Calculated properties

We ran B3LYP on orthorhombic Sr2Te5Se in Cmm2 and found that its median of the optical transition energies is 4.258 eV.

When zincblende BAs is calculated with MGGAC, the median of the optical transition energies is 6.528 eV.

We ran HSE06 hybrid DFT on monoclinic Cs3TlK4S4 in Pm and found that its median of the optical transition energies is 6.242 eV.

When B8C4SeS3 in C2 is calculated with DD-r2SCANH, the median of the optical transition energies is 8.298 eV.

We ran r2SCAN meta-GGA on arsenic substituting for tantalum in cubic KTaO3 (12.5% As) and found that its median of the optical transition energies is 6.817 eV.

We ran WC on cubic SnSO in P2_13 and found that its median of the optical transition energies is 3.588 eV.

When rhombohedral Mg2GaAl3O8 in R3m is calculated with RS-DDH, the median of the optical transition energies is 15.73 eV.

When monoclinic Li4CaBi2 in C2/m is calculated with EV93, the median of the optical transition energies is 2.916 eV.

When monoclinic Li5AgO4 in C2/m is calculated with G0W0+BSE, the median of the optical transition energies is 7.450 eV.

When Tl2InWO3F3 in R3 is calculated with DFT (PBEsol), the median of the optical transition energies is 5.685 eV.

When YBi2ScO6 in P1 is calculated with OFR2, the median of the optical transition energies is 6.159 eV.

When Ca4Cd2AsPSb2 in Cm is calculated with DFT (PBEsol), the median of the optical transition energies is 2.991 eV and the mixing energy relative to Ca2CdAsSb and Ca2CdPSb in the Cmc21 structure is 1.123 meV atom⁻¹.

When SrCdH4F8 in F222 is calculated with r2SCAN meta-GGA, the median of the optical transition energies is 16.20 eV and the mixing energy relative to SrH2F4 and CdH2F4 in the Fddd structure is 2.863 meV atom⁻¹.

When Ba4Sn3TeS12 in Pm is calculated with DFT (PBEsol), the median of the optical transition energies is 4.577 eV and the mixing energy relative to BaTeS3 and BaSnS3 in the Pnma structure is 11.56 meV atom⁻¹.

We ran evGW0@r2SCAN on monoclinic InAlGa3Sb5 in Cm and found that its median of the optical transition energies is 4.007 eV.

We ran mBEEF on delafossite CuGaO2 in R-3m and found that its median of the optical transition energies is 5.918 eV.

When the neutral carbon self-interstitial in monoclinic RbC3O3 in C2/m (28-atom cell) is calculated with r2SCAN meta-GGA, the median of the optical transition energies is 1.802 eV.

We ran DD-r2SCANH on CsLiGeF6 in C2 and found that its median of the optical transition energies is 20.60 eV.

We ran r2SCAN+rVV10 on triclinic In4HfSn2O12 in P1 and found that its median of the optical transition energies is 8.954 eV.

We ran N12 on tetragonal CdMg4O5 in I-4 and found that its median of the optical transition energies is 8.130 eV.

When rhombohedral SnGeO3 in R-3 is calculated with rev-vdW-DF2, the median of the optical transition energies is 6.455 eV.

We ran PBEsol0 on orthorhombic HfTi2SiO8 in Cmmm and found that its median of the optical transition energies is 9.383 eV.

We ran OFR2 on Ag2CdGeS4 in Pmn21 and found that its median of the optical transition energies is 5.148 eV.

We ran DFT (PBEsol) on tetragonal ScNbO4 in I4_1/a and found that its median of the optical transition energies is 7.098 eV and its directionally averaged hole effective mass (harmonic mean) is 1.717 m_e.

We ran DD-r2SCANH on orthorhombic Sr2InGa3S8 in P222 and found that its median of the optical transition energies is 7.986 eV.

We ran PBEsol+D3 on ZnCd4S5 in I-4 and found that its median of the optical transition energies is 5.390 eV.

When tetragonal SnGe2C4Si in I-4 is calculated with r2SCAN meta-GGA, the median of the optical transition energies is 6.648 eV and the mixing energy relative to SnGe6Si and SnC6Si in the I-4 structure is -218.0 meV atom⁻¹.

We ran EV93 on orthorhombic ZnSe in C222 and found that its median of the optical transition energies is 4.844 eV.

We ran DFT (PBEsol) on cubic CdO in Pm-3n and found that its median of the optical transition energies is 2.244 eV.

When monoclinic SrPbTi6O14 in Pm is calculated with r2SCAN0, the median of the optical transition energies is 8.835 eV.

We ran HSE06 hybrid DFT on triclinic SrGe2O5 in P-1 and found that its median of the optical transition energies is 11.76 eV.

When rhombohedral Y3ScO6 in R-3 is calculated with DFT (PBEsol), the median of the optical transition energies is 8.520 eV.